r2SCANh predicts that MgCN2 in R-3m has a formation energy from the elements of -0.75 eV atom⁻¹. Experimentally, it has a formation enthalpy of -60.3 kcal/mol, or -0.654 eV/atom (298 K).
r²SCAN predicts that Ti2FeNi in Fm-3m, cubic (spin-paired calculation) has a bulk modulus B0 of 189 GPa.
derived from the RPA on the spins' coupling (on r2SCAN+U's orbitals) gives Cs2NiFeO4 in P-1, triclinic a ΔE_RPA = E(FM) − E(lowest antiparallel order) of 369 meV per magnetic atom.
r2SCAN+rVV10 predicts that ZrO(CO3) in Pbcm, orthorhombic has a formation energy from the elements of -2.52 eV atom⁻¹.
r2SCAN+rVV10 predicts that BiCu2O2(PO4) in Pnma, orthorhombic has a formation energy from the elements of -1.58 eV atom⁻¹.
r2SCAN+U predicts that CuCdO2 in I41/amd, tetragonal has an average volume per atom of 11.7 Å3/atom.
r2SCAN+rVV10 predicts that Cu2Hg2SnO5 in P1, triclinic has an average volume per atom of 13.1 Å3/atom.
r²SCAN gives VPd5 in P4/nmm, tetragonal a formation energy from the elements of -0.21 eV atom⁻¹.
r2SCAN+rVV10 predicts that NaYAu2As2 in Pnnm, orthorhombic has a shear modulus G of 36 GPa and a tensile modulus of 93 GPa.
r²SCAN predicts that B2O2S in P1 has a total magnetic moment per atom of 0.00 μ_B/atom.
r2SCAN+U predicts that Li2FeF4 in P21/c, monoclinic has a total magnetic moment per atom of 0.00 μ_B/atom.
r²SCAN gives HfV6Rh in P4mm, tetragonal a total magnetic moment per atom of 0.00 μ_B/atom.
AFQMC on cohesion (with the RPA's size correction) predicts that PbSnMoO6 in P3, trigonal has an AFQMC cohesive energy of 5.03 eV atom⁻¹ and a fraction of the cohesive energy due to electron correlation of 56 %.
r²SCAN gives Ga3N2 in P-4m2, tetragonal (spin-paired calculation) an average volume per atom of 13.0 Å3/atom.
r²SCAN gives V5Fe2Si in Pn-3m a formation energy from the elements of -0.20 eV atom⁻¹.
HSE predicts that Li6LaAs3 in P31m, trigonal has a theoretical min. direct gap of 1.65 eV and a theoretical electronic band gap Eg with SOC included of 1.09 eV.